Calculated properties

Compound	Space group	System	Functional	Result
beta-nickel sulphide	-	-1% biaxial strain parallel to (0001)	DFT-PBEsol	near-Fermi-level density of states (DOS, window half-width ≈ 0.2 eV) 0.454 states/eV per atom; elastic strain energy 2.347 meV per atom; avg. in-plane stress (+ = tension) -2.704 GPa
Al1 Cu2 Pt1	C2/m	-	DFT-PBEsol	near-Fermi-level density of states (DOS, window half-width ≈ 0.2 eV) 0.301 states/eV per atom; ⟨v_F⟩ 8.380 10⁵ m/s
CoVSi2	Pmmm	-	DFT-PBE	near-Fermi-level density of states (DOS, window half-width ≈ 0.2 eV) 0.886 states/eV per atom; ⟨v_F⟩ 2.097 10⁵ m/s; G_H 33.20 GPa; Hill Young's modulus E_H 94.06 GPa
Pd1 Pt3	Pm-3m	-	DFT-PBEsol	near-Fermi-level density of states (DOS, window half-width ≈ 0.2 eV) 1.795 states/eV per atom